Calculations on the (101) surface of Bi2O2Te (I4/mmm) (11.3 Å film) with PBE+D3(BJ) yield a specific surface energy of 0.79 J m⁻². With DFT-LDA, we obtain for the (001) surface of PtSn4 (Ccce) (6.5 Å film) (remark: doubtful: it includes the strain energy of another functional's geometry) a specific surface energy of 0.83 J m⁻². With DFT (PBE), we obtain for the (100) surface of In3Ga2Sb5 (C2) (20.1 Å film) (remark: doubtful: it includes the strain energy of another functional's geometry) a specific surface energy of 0.50 J m⁻². Calculations on an IrPd₃(101̄0) slab (#164) (4.7 Å thin film) with PET-OMat-S (machine-learned potential) yield a specific surface energy of 1.45 J m⁻². With DFT-LDA, we obtain for a η-AuSn₄(001) slab (#68) (10.0 Å thin film) (remark: doubtful: it includes the strain energy of another functional's geometry) a specific surface energy of 0.66 J m⁻². Calculations on the (110) surface of CdHgSe2 (Pmn21) (11.4 Å film) with PET-MAD-S 1.6 (machine-learned potential) yield a specific surface energy of 0.25 J m⁻². Calculations on an YNiSi₃(100) slab (#65) (3.9 Å thin film) with DFT (PBE) (remark: doubtful: it includes the strain energy of another functional's geometry) yield a specific surface energy of 1.49 J m⁻². Calculations on a MgGeN₂(112̄0) slab (#156) (6.4 Å thin film) with PET-OMat-S (machine-learned potential) yield a specific surface energy of 1.10 J m⁻². Calculations on a TiVGeSi₃(100) slab (#5) (4.2 Å thin film) with DFT (PBE) yield a specific surface energy of 1.49 J m⁻². Calculations on a Hf₂TiN₃(001) slab (#71) (9.4 Å thin film) with MACE-MPA-0 (machine-learned potential) yield a specific surface energy of 2.46 J m⁻². Calculations on a NiAs-type PtSb(112̄0) slab (#194) (8.5 Å thin film) with AM05 (remark: doubtful: it includes the strain energy of another functional's geometry) yield a specific surface energy of 0.71 J m⁻². With WC, we obtain for an AgIn(112̄0) slab (#187) (8.1 Å thin film) (remark: doubtful: it includes the strain energy of another functional's geometry) a specific surface energy of 0.63 J m⁻². With DFT-LDA, we obtain for the (010) surface of CoFe (Cmmm) (6.0 Å film) (remark: doubtful: it includes the strain energy of another functional's geometry) a specific surface energy of 2.87 J m⁻². Calculations on a SnGeSeTe(112̄0) slab (#160) (6.3 Å thin film) with DFT (PBEsol) yield a specific surface energy of 0.44 J m⁻². With DFT (PBEsol), we obtain for the (001) surface of YN (Fm-3m) (14.5 Å film) (remark: doubtful: it includes the strain energy of another functional's geometry) a specific surface energy of 1.09 J m⁻². With DFT (PBEsol), we obtain for a B1 NaBr(110) slab (12.5 Å thin film) a specific surface energy of 0.29 J m⁻². In the lab, NaBr (Fm-3m) shows a surface energy of 0.178 J/m² ((001) face, extrapolated to 0 K, cleavage or contact angle).